DFT results

Crystal, Symmetry, System, Method, Result
Zn8AlGa, C2/m, -1% biaxial strain in the (001) plane, r²SCAN, unit-cell parameter a 22.04 angstrom; lattice constant b 2.825 angstrom; c-axis lattice parameter 4.713 angstrom; mass density 7.024 g/cm^3; average nearest-neighbor distance ⟨d_NN⟩ 2.654 angstrom; smallest first-neighbour distance of zinc 2.628 angstrom
CdHg3Te4, Amm2, -, SCAN0, computed E_g 0.63 eV
TiTaSTe3, P3m1, -, r2SCAN+D3(BJ), mass density 7.086 g/cm^3; average nearest-neighbor distance ⟨d_NN⟩ 2.667 angstrom; unit-cell parameter a 3.631 angstrom; c-axis lattice parameter 13.21 angstrom; average distance from the Ti site to its 6 nearest neighbors 2.738 angstrom
RuPt4NiSi4, Amm2, -, HSE06, DOS near E_F (about ±0.2 eV) 0.337 states/eV per atom